[r2SCAN+rVV10] methylated a-SiO₂ (SiOCH model) with 2.8 Si-CH₃ and 1.4 OH per nm², reaction OH* + benzotriazole → C6H4N3* + H2O, surface cell area 1.45 nm² (remark: this method missed its lab check on barriers; one patch of a glass that a learned potential made; the slab may have a lower form): activation energy from the adsorbed state = 1.37 eV, apparent barrier (transition state vs. separated reactants) = 0.43 eV
[HSE06-D3(BJ)//r2SCAN+rVV10] Si(111):H with one H per top Si, etch step (*Si)GeHF2 + H2O(g) → *SiH + GeHF2(OH)(g) (H2O breaking the last Ge-Si back bond), 1.15 nm² supercell (remark: r2SCAN+rVV10 missed its lab check on barriers): activation barrier relative to the adsorbed state = 1.97 eV, energy of the transition state relative to the isolated reactants = 1.74 eV, reverse barrier from the adsorbed products = 1.68 eV, highest overall barrier between any state and a later state, with the desorption step counted = 1.97 eV